First-principles data

formula & space group & case & functional & remark & result \\
\hline
shorted metal-ferroelectric-metal structure of Pca2_1 Hf$_{0.5}$Zr$_{0.5}$O$_{2}$(001) with Ta-terminated TaN(111) as top and bottom electrodes & - & 8 cation planes thick, ordered alloy, rock-salt TaN strained to fit the film, abrupt single-domain model, polarization counted from cubic fluorite, with 1/2 O removed for each outermost cation at its top interface, polarized toward the top interface, at the interface that the polarization points away from & r2SCAN+rVV10 & not checked against measurements; an electrode reconstructed & areal density of contacts between oxygen in the film and tantalum in the electrode 22.7 per nm²; shortest contact distance between film O and electrode Ta atoms 2.12 Å; mean separation of film O and electrode Ta atoms in contact across the interface 2.19 Å; areal density of contacts between zirconium in the film and tantalum in the electrode 13.9 per nm²; shortest contact distance between film Zr and electrode Ta atoms 2.92 Å; mean separation of film Zr and electrode Ta atoms in contact across the interface 3.44 Å \\
c-Si & - & complex formed by a substitutional S dopant and H in an interstitial position ($\mathrm{S_{Si}}$–$\mathrm{H_{i}}$), charge 0, spin 1/2, about C3v symmetry, nucleus: H with 1 Si at 1.52 Å, part of the defect, 5.9 Å from the atom with the most spin & hybrid DFT (HSE06) & the cell is far too small for this state & eigenvalue of A(¹H) closest to zero 6.44 MHz; median-magnitude eigenvalue of A(¹H) 6.44 MHz; ¹H principal hyperfine coupling constant (largest in magnitude) 6.75 MHz \\
Si-N bond scission by aqueous H$_{3}$PO$_{4}$ in SiF$_{3}$-NHSi(NH$_{2}$)$_{3}$ (a model cluster for Si3N4) & - & associative attack at 1 molar etchant, with 3 more water molecules included explicitly & ωB97M-V/SMD//B3LYP-D4 & this method missed its lab check; ωB97M-V's Si-N barriers are far below those from measured etch rates & ΔG‡ component at 25 °C from the electronic energy in vacuum 38.1 kJ mol⁻¹; continuum solvation contribution to ΔG‡ at 25 °C 5.4 kJ mol⁻¹; zero-point energy contribution to the Gibbs free energy of activation at 25 °C -11.1 kJ mol⁻¹; ΔH$_{therm}$ contribution to ΔG‡(25 °C) -2.7 kJ mol⁻¹; entropic contribution (−TΔS‡) to the Gibbs free energy of activation at 25 °C 6.2 kJ mol⁻¹ \\
single Re atom adsorbed on a free-standing 1H-MoS$_{2}$ monolayer containing one substitutional Nb at one Mo site & - & - & RPBE on r2SCAN+rVV10 geometries & the same calculation in r2SCAN+rVV10 missed its lab check; a lower state that displaces an atom of the sheet isn't counted & binding strength at the deepest site, measured from the isolated atom (positive if bound) 2.94 eV; energy relative to an adatom on the pristine sheet at its deepest site -1.97 eV \\
amorphous SiO$_{2}$ with 4.1 OH/nm² & - & band of the C-H stretch of CH bonded to two C and Ru (5 modes per cell) at the reacting site before the step O-H* + O-Ru(C5H5)* → (O)2Ru* + CpH (earlier: RuCp2 binds at O-H and loses Cp as CpH), 1.5 nm² surface cell & DFT (PBEsol) & such values missed their lab check in r2SCAN+rVV10; one small patch, and a learned potential made the glass & intensity-weighted centroid of the harmonic frequencies 3136 cm^-1 \\
MgZnO2 (Pmc21) with In on 12.5% of the Mg sites (2.6×10²¹ cm⁻³) & - & ordered alloy, periodic array of neutral dopants, at the undoped r2SCAN lattice, no spin-orbit coupling & DFT (r2SCAN) & the same calculation in HSE06 missed its lab check; the mass is rough, as the band is strongly mixed & electron effective mass from the plasma frequency 0.671 m_e; bare free-carrier plasmon energy 2.33 eV \\
WSi$_{2}$ & I4/mmm & V_Si–Cl complex, chlorine with 5 W and 5 Si in its coordination shell & DFT (r2SCAN) & - & lowest of the three local vibrational mode energies of Cl (host atoms fixed) 30 meV; energy quantum of the second-highest of the three localised chlorine vibrations with the host held fixed 30 meV; vibrational quantum hν of Cl in a rigid host (stiffest of three modes) 36 meV \\
Ge(100)-(2×1), with one OH and one H on each dimer, and every OH on the same side of the row & - & I atom (in HISi; bonded to Si) of reacted SiH2I2 (split into H3IO2Si (with H2O2 from the slab, with no bond to the surface), H (on Ge) and I (on Ge)), coverage 0.78 per nm² & r2SCAN ΔSCF on r2SCAN+rVV10 geometries & not checked against measurements; other products may be lower & I 3d5/2 XPS chemical shift referenced to the I atom bonded to Si in the free SiH$_{2}$I$_{2}$ molecule -1.78 eV; initial-state component of the I 3d5/2 binding energy shift with respect to I bound to Si in gaseous SiH$_{2}$I$_{2}$ -0.63 eV; screening contribution to the I 3d5/2 binding energy shift with respect to I bound to Si in gaseous SiH$_{2}$I$_{2}$ -1.15 eV \\
amorphous In-Ga-Zn oxide (In:Ga:Zn = 2:3:1) & - & In atom (neighbours O at 2.05, 2.07, 2.18 and 2.29 Å; nearest metal Zn at 3.18 Å; 2.23 Å from the defect) with the most spin in its sphere at an O vacancy with one H 3.4 Å away (charge 0; as H on metal; the missing O was bonded to 2 In and 2 Ga; the metals nearest to the vacant site are In at 2.2 Å, In at 2.3 Å, Zn at 2.4 Å, In at 2.7 Å and Ga at 3.2 Å) & DFT (r2SCAN) & not checked against measurements; a learned potential made the glass; this method's Ga and In couplings were 30 to 70% too small in two measured radicals; the isotropic part lacks core polarization; this form is never the stable one in HSE06 & isotropic part of the ¹¹⁵In hyperfine tensor 2586 MHz; ¹¹⁵In HFCC (smallest-magnitude principal component) 2531 MHz; ¹¹⁵In hyperfine coupling tensor principal component (intermediate in magnitude) 2535 MHz; principal value of A(¹¹⁵In) with the largest magnitude 2690 MHz \\
Ti_Zn-doped Zn$_{2}$SnO$_{4}$ (P$_{4122}$) at 6.25% site fraction, 1.5×10²¹ Ti/cm³ & - & neutral dopants periodically arranged on sites of symmetry 2 with 6-fold oxygen coordination, undoped lattice constants from r2SCAN, SOC omitted & HSE06 on r2SCAN geometries & not checked against measurements & shift due to doping of the lowest-energy majority-spin level arising from the splitting of the valence band maximum (VBM) -0.420 eV; spectral weight carried by the lowest level split from the top of the valence band, for majority spin 10 %; ΔE on doping, 2nd-lowest split VBM level (majority spin) -0.073 eV; majority-spin spectral weight carried by the second-lowest level arising from the splitting of the valence band maximum (VBM) 47 %; doping shift of level 3 (counted upward in energy) of the split VBM, majority spin 0.020 eV; share of spectral weight in the third-lowest sublevel of the split VBM, majority spin 26 % \\
GaAs (110) surface, otherwise clean & - & reaction CH3* + H* → CH4(g) (recombinative desorption) at two bonded surface atoms (Al-CH3 and As-H), 1.35 nm² supercell & HSE06-D3(BJ)//r2SCAN+rVV10 & not checked against measurements & ΔE$_{rxn}$ (separated products) 0.18 eV; E$_{rxn}$, adsorbed final state, no desorption -0.07 eV; energy of desorption of the gaseous product 0.25 eV \\
ordered Hf$_{0.5}$Zr$_{0.5}$O$_{2}$ & Pc & complex formed by a substitutional N impurity at the O site and a substitutional Sr impurity at the Hf site ($\mathrm{N_{O}}$–$\mathrm{Sr_{Hf}}$), polar orthorhombic phase, Hf and Zr in alternate (001) planes, charge +2, at a 3-fold site of O, C1 symmetry, local vibrational mode: the highest of 2 & DFT (r2SCAN) & - & fractional contribution of the defect's nitrogen atom to the kinetic energy of the mode 0.59; squared amplitude of the normalised mass-weighted eigenvector on one O atom at a distance of 1.34 Å from the defect N 0.26; squared amplitude of the normalised mass-weighted eigenvector on one O atom at a distance of 1.36 Å from the defect N 0.15 \\
amorphous InGaZnO$_{4}$ with 6.9 OH groups/nm² & - & surface Ga atom (bonded to 3 O, and to N of the adsorbate; 1.3 Å below the adsorbate-free surface's top heavy atom) beside the adsorbed product of the step O-Sn(NMe2)3* + H2O → O-Sn(NMe2)2(OH)* + HNMe2 (earlier: Sn(NMe2)4 binds at O-H and loses NMe2 as HNMe2), adsorbate coverage of 0.86 per nm² & r2SCAN+rVV10 & one small patch, and a learned potential made the glass; the surface is metastable, as it has a lower form; the product may have lower forms & d$_{min}$(Ga–O) 1.83 Å; largest bond length d(Ga–O) 1.86 Å; bond length between surface Ga and adsorbate N 1.96 Å \\
NO adsorbed on chlorinated rutile TiO2(110), with 2.6 terminal Cl and 2.6 bridging Cl per nm² & - & coverage 0.87 per nm², intact & r2SCAN+rVV10 & - & net QTAIM charge of the adsorbate 0.01 e; vacuum level shift upon adsorption -0.17 eV; absolute Hirshfeld spin moment of the adsorbate 0.87 μB \\
a-Ga-Zn-O (cation ratio Ga:Zn = 1:2) & - & Ga atom (bonded to 4 O at 1.83 to 1.92 Å), sample 3, generated by quenching, no defect introduced & HSE06 on r2SCAN geometries & such values missed their lab check; a learned potential made the glass & ⁷¹Ga quadrupolar coupling constant C_Q 12.0 MHz \\
a-In-Ga-O (cation ratio In:Ga = 2:1) & - & 13 O atoms (those within 4 Å of the defect) at interstitial H (charge -1; as H on metal; nearest metals Ga at 1.6 Å, In at 2.5 Å, In at 2.8 Å, In at 3.0 Å and Ga at 3.2 Å) & DFT (r2SCAN) & not checked against measurements; a learned potential made the glass; usually not the lowest form at this charge; without the cell's charged background, about 0.2 eV higher per unit of positive charge & average defect-induced change in the initial-state O 1s binding energy of the same atoms -0.18 eV \\